Simulation summary

At the DFT-PBEsol level, RuAu [#187] shows a lowest optical phonon at the zone centre (negative if imaginary) of 103.0 cm⁻¹.